compound  space group  case  functional  remark  maximum local spin moment [μ_B]
double perovskite MgLa2GeO6  -  Re_Ge defect, 1/4 substitution  HSE06  doubtful: two programs disagree under PBEsol  1.671
CrAuF6  R-3  -  PBEsol  -  1.603
SnCr2Te4  #141  -  MS0  doubtful: the moment doesn't fit the electron count, so bands are partly filled on this k-mesh  3.300
Sr2UCu2S5  C2/m  (010) surface, 7.8 Å film  PBEsol  -  2.108
CrSi4P4  P1  -  HSE06  -  2.371
ilmenite nickel titanate  -  Re_Ti defect, 1/8 substitution  MGGAC  not the ground state; doubtful  1.682
ScBi2S4Br  #12  neutral S_Br defect, 48 atoms per supercell  HSE06  doubtful: two programs disagree under PBEsol  0.865
Sr2SbBr  #166  neutral Va_Br defect, 28 atoms per supercell  PBEsol  -  0.016
Ca2VO4  -  (010) film, ~14 Å thick, indexed on the ordered crystal's axes, outermost Ca replaced by Sr  HSE12s  -  0.869
Fe5Al4Si  #123  -  PBEsol  -  0.744
MgLa2FeSe6  R-3  -  HSE06  -  1.349
ZnRhF6  R-3  (10-10) surface, 4.3 Å film  r2SCAN  -  0.726